Within r2SCAN meta-GGA, SiGe2N4 [P2_1/m] is found to have a Ge3N4–Si3N4 mixing energy (P63/m endmembers as reference) of 8.331 meV atom⁻¹.